{"formula": "ordered MoGe0.5Si1.5", "sg": "P4/nmm", "xc": "GGA-PBEsol", "electron-phonon resistivity at 300 K [μΩ cm]": 17.9}
{"formula": "CaCuSiGe2", "sg": "I4mm", "xc": "GGA-PBEsol", "electron-phonon resistivity at 300 K [μΩ cm]": 17.4}
{"formula": "Rh6SbSn", "sg": "Fm-3m", "xc": "GGA-PBEsol", "electron-phonon resistivity at 300 K [μΩ cm]": 29.6}
{"formula": "Cu2MgSc", "sg": "Fm-3m", "xc": "r²SCAN", "electron-phonon resistivity at 300 K [μΩ cm]": 13.6}
{"formula": "CaInOY2", "sg": "P4/mmm", "xc": "GGA-PBEsol", "electron-phonon resistivity at 300 K [μΩ cm]": 25.7}
{"formula": "Al2HfV", "sg": "P4/mmm", "xc": "r²SCAN", "electron-phonon resistivity at 300 K [μΩ cm]": 20.5}
{"formula": "IrRu", "sg": "Pmma", "xc": "GGA-PBEsol", "electron-phonon resistivity at 300 K [μΩ cm]": 7.5}
{"formula": "CSi3", "sg": "P-4m2", "case": "under biaxial strain of +1.6% in the (001) plane", "xc": "GGA-PBEsol", "remark": "doubtful", "electron-phonon resistivity at 300 K [μΩ cm]": 53.1}
{"formula": "Ti4InO2S", "sg": "P-6m2", "case": "on the lattice of Ti4InN2S", "xc": "GGA-PBEsol", "remark": "doubtful", "electron-phonon resistivity at 300 K [μΩ cm]": 102.1}
{"formula": "CaGaZr", "sg": "P4/nmm", "xc": "GGA-PBEsol", "electron-phonon resistivity at 300 K [μΩ cm]": 52.7}
{"formula": "Zr2WV3", "sg": "R-3m", "case": "on the lattice of Zr2WMo3", "xc": "GGA-PBEsol", "remark": "doubtful", "electron-phonon resistivity at 300 K [μΩ cm]": 91.8}
{"formula": "B2CuMo2", "sg": "Immm", "xc": "GGA-PBEsol", "electron-phonon resistivity at 300 K [μΩ cm]": 16.8}
{"formula": "CuZn2Zr", "sg": "F-43m", "xc": "r²SCAN", "electron-phonon resistivity at 300 K [μΩ cm]": 20.3}
{"formula": "GaHfRu2", "sg": "P4/mmm", "xc": "r²SCAN", "electron-phonon resistivity at 300 K [μΩ cm]": 11.3}
{"formula": "CuHfInPd", "sg": "F-43m", "xc": "GGA-PBEsol", "electron-phonon resistivity at 300 K [μΩ cm]": 25.6}
{"formula": "NbSiV", "sg": "P4/nmm", "xc": "r²SCAN", "electron-phonon resistivity at 300 K [μΩ cm]": 21.7}